DFT results

ScRhPdCd (F-43m, no. 216) by PET-OMat-S (machine-learned potential) => atomic volume 17 Å³ per atom
WMoSn (I4/mmm, no. 139), +1% equibiaxial strain in (001), other strain components zero by PBEsol => computed Eg 0.0 eV
LaZrAg₂Sb₂ (P-3m1, no. 164) by HSE06 => atomic volume 24 Å³ per atom
BeMg₃O₄ (I-42m, no. 121) by MS-PBEl (remark: doubtful) => hole eff. mass (directional harmonic avg.) 1.125 mₑ